| crystal | space group | theory | remark | net spin moment [μB/atom] |
|---|---|---|---|---|
| Ti21W2O48 | Pmm2 | DFT (r2SCAN) | - | 0.0 |
| V3BaNaO9 | P-6c2 | DFT (r2SCAN) | - | 0.0 |
| Ir5HgSn6 | P-3m1 | DFT (r2SCAN) | - | 0.0 |
| K2TeSe2 | Cmc2_1 | r2SCAN+rVV10 | - | 0.0 |
| GaNb4C3 | P6_3/mmc | DFT (r2SCAN) | - | 0.0 |
| Au2Hf3C2 | R-3m | DFT (r2SCAN) | - | 0.0 |
| Eu3Ru2H10 | P-4m2 | DFT (r2SCAN) | the magnetic order is undecided | 1.4 |
| WLaB4 | P2/m | r2SCAN+rVV10 | - | 0.0 |
| Rh2Os3NiTa2 | P-4m2 | DFT (r2SCAN) | - | 0.0 |
| Ba2TiPoO6 | Fm-3m | DFT (r2SCAN) | - | 0.0 |
| Ni5TaPoSe | Cmmm | r2SCAN+rVV10 | - | 0.0 |
| Bi2WO6 (bismuth tungsten oxide) | P2_12_12_1 | hybrid DFT (HSE06) | - | 0.0 |
| Zr4BN | P4122 | DFT (r2SCAN) | - | 0.0 |
| Co3NiIr2 | C2/m | DFT (r2SCAN) | - | 1.2 |
| Cs2Ir2PtGe3 | Cmcm | DFT (r2SCAN) | - | 0.0 |
| VBa3O5 | P4/ncc | DFT (r2SCAN) | the magnetic order is undecided | 0.0 |
| Au4Cu | R-3m | DFT (r2SCAN) | - | 0.0 |
| InSe (indium(II) selenide) | R-3m | DFT (r2SCAN) | - | 0.0 |
| WNbTi2C4 | I-4m2 | DFT (r2SCAN) | - | 0.0 |
| InAg3Pt4 | R-3m | DFT (r2SCAN) | - | 0.0 |
| Hf3KN4 | P6_3/mmc | r2SCAN+rVV10 | - | 0.0 |
| CuReO4 (copper(I) perrhenate) | Fd-3m | r2SCAN+U+rVV10 | - | 0.0 |
| Co4WZr | F-43m | DFT (r2SCAN) | - | 1.1 |
| CuLu3SiSe7 | P6_3 | DFT (r2SCAN) | - | 0.0 |